## NaAsTe2 in C2/c
r²SCAN+rVV10 results
V/N: 30 Å3/atom